Calculated properties

r²SCAN+rVV10 gives AuInSe₂ in Ibam, #72 a density ρ of 7.38 g cm⁻³, a decomposition energy ΔE_d (compound minus competing phases) of 2 meV atom⁻¹ and a cohesive energy of the solid of 3.40 eV atom⁻¹. r²SCAN+rVV10 gives KTlCl₂ in P4/mmm, #123 a density ρ of 4.89 g cm⁻³, a decomposition energy ΔE_d (compound minus competing phases) of 17 meV atom⁻¹ and a cohesive energy of the solid of 3.21 eV atom⁻¹.